Computed values

Sr3PdAs4 (Immm) was studied in r2SCAN+rVV10, where its resistivity–mean free path product along the worst axis equals 199 ×10⁻¹⁶ Ω m².
Within DFT (r2SCAN), Sn2Ni2Y (P4/nmm) is found to have a resistivity–mean free path product along the worst axis of 16.5 ×10⁻¹⁶ Ω m².
Within DFT (r2SCAN), In2Zr5Si2 (Cmce) is found to have a resistivity–mean free path product along the worst axis of 55.5 ×10⁻¹⁶ Ω m².
NdNi2Ge2 (I4/mmm) was studied in DFT (r2SCAN), where its resistivity–mean free path product along the worst axis equals 12.7 ×10⁻¹⁶ Ω m².
In2ZnPd2Mg5 (P4/mbm) was studied in DFT (r2SCAN), where its resistivity–mean free path product along the worst axis equals 23.8 ×10⁻¹⁶ Ω m².
Ag3BaSi (P4/nmm) was studied in DFT (r2SCAN), where its resistivity–mean free path product along the worst axis equals 29.0 ×10⁻¹⁶ Ω m².
Within DFT (r2SCAN), AuPt8Fe2 (C2/m) is found to have a resistivity–mean free path product along the worst axis of 16.0 ×10⁻¹⁶ Ω m² and a transport spin polarisation of 34 %.
Within DFT (r2SCAN), Al6AuGd2Si4 (R-3m) is found to have a resistivity–mean free path product along the worst axis of 138 ×10⁻¹⁶ Ω m² and a transport spin polarisation of 5 %.
Within DFT (r2SCAN), Au4Sr2GeSi3 (P-4m2) is found to have a resistivity–mean free path product along the worst axis of 23.9 ×10⁻¹⁶ Ω m².
NbTiHf (C2/m) was studied in DFT (r2SCAN), where its resistivity–mean free path product along the worst axis equals 15.4 ×10⁻¹⁶ Ω m².
ZnAu2Sr5 (I4/mcm) was studied in DFT (r2SCAN), where its resistivity–mean free path product along the worst axis equals 42.3 ×10⁻¹⁶ Ω m² and its transport spin polarisation equals -15 %.
Ni5RuRh4 (C2/m) was studied in DFT (r2SCAN), where its resistivity–mean free path product along the worst axis equals 10.9 ×10⁻¹⁶ Ω m² and its transport spin polarisation equals -8 %.
Within DFT (r2SCAN), NiFe2Cr (I4/mmm) is found to have a resistivity–mean free path product along the worst axis of 10.0 ×10⁻¹⁶ Ω m² and a transport spin polarisation of -9 %.
CuPd14Cr (P4/mmm) was studied in DFT (r2SCAN), where its resistivity–mean free path product along the worst axis equals 9.06 ×10⁻¹⁶ Ω m² and its transport spin polarisation equals 1 %.
CuTa5 (Cmmm) was studied in DFT (r2SCAN), where its resistivity–mean free path product along the worst axis equals 10.5 ×10⁻¹⁶ Ω m².
Within DFT (r2SCAN), Ir5Fe (Amm2) is found to have a resistivity–mean free path product along the worst axis of 14.5 ×10⁻¹⁶ Ω m² and a transport spin polarisation of -1 %.
Within DFT (r2SCAN), Zr3TiZn4 (P4/mmm) is found to have a resistivity–mean free path product along the worst axis of 81.0 ×10⁻¹⁶ Ω m².
Within DFT (r2SCAN), Nb2LaGe2 (I4/mmm) is found to have a resistivity–mean free path product along the worst axis of 61.4 ×10⁻¹⁶ Ω m².
Within DFT (r2SCAN), Hf2V3Si4 (P21/c) is found to have a resistivity–mean free path product along the worst axis of 23.1 ×10⁻¹⁶ Ω m².
Within DFT (r2SCAN), Sc2CSe (R-3m) is found to have a resistivity–mean free path product along the worst axis of 181 ×10⁻¹⁶ Ω m².
Within DFT (r2SCAN), Ni2MnLa (R-3m) is found to have a resistivity–mean free path product along the worst axis of 28.1 ×10⁻¹⁶ Ω m².
Within DFT (r2SCAN), In2ZnAu8 (Immm) is found to have a resistivity–mean free path product along the worst axis of 15.4 ×10⁻¹⁶ Ω m².
Within DFT (r2SCAN), AlGaRu2 (P4/mmm) is found to have a resistivity–mean free path product along the worst axis of 6.46 ×10⁻¹⁶ Ω m².
In2Ni4YLa (Pmm2) was studied in DFT (r2SCAN), where its resistivity–mean free path product along the worst axis equals 22.8 ×10⁻¹⁶ Ω m².